Computed values

Compound & System & Method & Remark & Interaction energy at a separation of 1.1 Å [eV] & Interaction energy at a separation of 1.2 Å [eV] & Interaction energy at a separation of 1.3 Å [eV] & Interaction energy at a separation of 1.4 Å [eV] & Interaction energy at a separation of 1.5 Å [eV] & Interaction energy at a separation of 1.6 Å [eV] \\
\hline
isolated system of one neutral yttrium atom and one neutral lead atom & most stable electronic state found, E = 0 for the dissociated atoms & scalar-relativistic PBE0 & not checked against measurements; lacks spin-orbit coupling, which matters here & 188.2 & 126.2 & 85.91 & 58.97 & 40.43 & 27.46 \\